First-principles data

crystal, symmetry, system, method, remark, result
MoWS2Se2, "C2/m, No. 12", -, vdW-DF3-opt2, -, orientationally averaged effective hole mass (harmonic average) 1.044 m_0
Ir3MgSr2Sb4, "P-4m2, No. 115", "neutral antisite antimony on the iridium sublattice (4-fold site), 30-atom supercell, referenced to the pure elements", hybrid DFT (HSE06), doubtful: it includes the strain energy of another functional's geometry, formation energy 0.07 eV
ZrSr6O8, "Fm-3m, No. 225", -, DFT-PBEsol, -, B_0 93 GPa
Al8La3Sr, "Cm, No. 8", "neutral lanthanum self-interstitial, cell size N_atoms = 36", DFT-PBEsol, -, N(E) within ~0.4 eV of E_F 0.553 states/eV per atom
YMg15, "P-6m2, No. 187", -, DFT (r2SCAN), -, unit-cell edge length a 6.492 Å; c-axis lattice parameter 10.28 Å
ZrAuInTe3, -, "film with its surfaces parallel to the (010) planes, ~8 Å thick, indexed on the ordered crystal's axes", hybrid DFT (HSE06), doubtful, conduction band minimum below the vacuum level 3.91 eV
Pt3Ag, C2/m, -, DFT (r2SCAN), -, N(E) within ~0.4 eV of E_F 1.008 states/eV per atom
Ba4GeP, "P4/mmm, No. 123", "phosphorus-site arsenic, 1/4 substitution", DFT-PBEsol, -, N(E) within ~0.4 eV of E_F 0.643 states/eV per atom